Calculated properties

With r²SCAN, for the best-conducting or the mean polarisation, we obtain for MgTmS₂ [Fd3̄m] (remark: above a zero of ε1 at 1.79 eV that is too damped to count) an energy ħω_pl of the lowest plasma resonance (highest-conductivity or mean polarisation) of 18.79 eV.
Calculations on TaMg₆O₈ [Cmme] (gap: G0W0, wavelength: 589, thickness: 500) with r²SCAN with independent particles and G0W0's gap, where absorption reaches 1 per μm (remark: by direct transitions alone, 0.34 eV above the indirect gap) yield a threshold energy hν for an absorption coefficient of 1 per micron of 2.76 eV.
Calculations on RhNiLiSb [P4/nmm] with DFT (r2SCAN) yield a mass density of 8.74 g/cm^3, an energy relative to the most stable decomposition products of 49 meV per atom, a crystal binding energy relative to isolated atoms of 3.96 eV per atom and a Fermi-level density of states of 0.47 per eV per atom.
Calculations on a Sr₇Ge₅N₄(201̄) slab [P2₁/m] with r²SCAN+rVV10 yield a surface formation energy of 0.86 J/m².
Calculations on TaLi₂SbO₆ [R3] with DFT (r2SCAN) yield an E_form of -2.39 eV per atom.
With DFT-PBEsol, we obtain for Zr₂BS [P6₃/mmc] a magnetization M of 0.00 Bohr magnetons per atom.
With r²SCAN, from the optical spectrum, we obtain for Rh₃LiGe₆ [P3̄m1] a Drude plasma frequency of 5.56 eV.
With DFT (r2SCAN), we obtain for CsAlSe2 [C2/c] a shear modulus G of 7 GPa and a Young's modulus of 19 GPa.
With r²SCAN+rVV10, we obtain for WCs₂Se₄ [Pnma] an E_form of -1.04 eV per atom.
Calculations on Be2ZnPo3 [Fdd2] with DFT (r2SCAN) yield a shear modulus G of 29 GPa and a Young's modulus of 72 GPa.
Calculations on AlScSe₃ [R3m] with hybrid DFT (HSE06) yield a magnetization M of 0.00 Bohr magnetons per atom.
With DFT (r2SCAN), we obtain for Al3Si2 [R-3m] an average volume per atom of 14.9 A^3/atom.
With r²SCAN+rVV10, we obtain for the (-111) surface of Cs2Rb2Te3S3 [P1] a surface formation energy of 0.28 J/m².
Calculations on SnCa₃Te₄ [R3̄m] (carriers: holes, per-atom: 0.1) with DFT (r2SCAN) yield a superconducting critical temperature Tc at a hole concentration of 0.1 per atom in r2SCAN of 8.8 K, an anisotropic Tc at a doping of 0.1 holes per atom (r2SCAN) of 9.5 K, a λ (r2SCAN, 0.1 holes/atom) of 1.32 and a logarithmic average phonon frequency ω_log at 0.1 holes per atom in r2SCAN of 7.2 meV.
Calculations on SnAu₂HgSe₄ [I4̄] with r²SCAN+rVV10 yield an average volume per atom of 27.4 A^3/atom.
With Boltzmann equation in PET-MAD, on a structure that the potential relaxed and DFT didn't, we obtain for YLu₂N₃ [Immm] (temperature: 300, grain: 50) a direction-averaged κL for 50 nm grains at room temperature from the phonon BTE with an MLIP of 7.90 W/(m K).
Calculations on SnCs₂Br₂Cl₄ [I4/mmm] with DFT (r2SCAN) yield a calculated smallest direct gap of 2.53 eV.
With r²SCAN+D4, we obtain for WSeS [P-6m2] an E_form of -0.76 eV per atom.
With HSE06 with spin-orbit coupling where it matters, at 300 K, we obtain for ordered Mg₀.₂₅Cd₀.₂₅Zn₀.₅Te [I4̄2m] (carriers: both) an electron density-of-states effective mass (HSE06) of 0.14 m_e and a density of states effective mass of holes calculated with the HSE06 hybrid functional of 0.60 m_e.
With r²SCAN+rVV10, we obtain for LaKP₂Se₆ [P2₁/c] an average volume per atom of 27.0 A^3/atom.
With hybrid DFT (HSE06), we obtain for In₂AsP [P4̄m2] a HSE06-calculated position of the strongest infrared absorption line of 302 cm-1, a maximum IR mode intensity calculated with HSE06 of 589 km/mol per formula unit, a ΣI_IR/V (all modes, HSE06) of 12.07 km/mol per Å³, a HSE06-calculated ratio of the strongest infrared line's strength to the summed strength of all lines of 45 % and a highest Γ-point phonon frequency without LO–TO splitting (HSE06) of 302 cm-1.
With a model fitted to full electron-phonon transport (PBEsol, on bands fitted to HSE06's, with spin-orbit coupling), we obtain for epsilon-gallium selenide an optimised power factor S²σ for hole doping (directional mean, model calibrated on full matrix elements) of 7.1 μW/(cm K²).
With an optimally tuned hybrid (PBE-based), we obtain for ordered Cd₀.₂₅Zn₀.₇₅CN₂ [C2] a tuned SR EXX fraction of 31.1 % and a spread of the Wannier function used for tuning of 4.12 Å².
With Boltzmann equation in r²SCAN, with Si's mass set to 72.6, we obtain for ordered BeGe₀.₅Si₀.₅N₂ [Pmn2₁] (temperature: 300, grain: 20, mass of: Si, mass: 72.6) a relative coherence contribution to the lattice thermal conductivity at room temperature (BTE, r2SCAN, one element's mass changed) of 0.18 %, a Γ_4ph/Γ_total of heat-carrying phonons at room temperature (r2SCAN, BTE, mass of one element changed) of 1.2 %, a κ-weighted median phonon MFP at room temperature with mass substitution on one element (Boltzmann transport, r2SCAN meta-GGA) of 223.2 nm, a BTE-calculated LTC along the a axis at room temperature using r2SCAN with one element assigned a different mass of 122.13 W/(m K), a b-axis lattice thermal conductivity at room temperature (BTE, r2SCAN) with the atomic mass of one element changed of 69.21 W/(m K) and a lattice thermal conductivity along the c axis at room temperature (BTE, r2SCAN, one element's mass modified) of 78.14 W/(m K).